compound & symmetry & method & in-plane electron effective mass m*$_{ab}$ [mₑ] & electron effective mass along [001] [mₑ] \\
\hline
La$_{2}$O$_{2}$ICl & P4mm & r²SCAN & 0.77 & 3.0 \\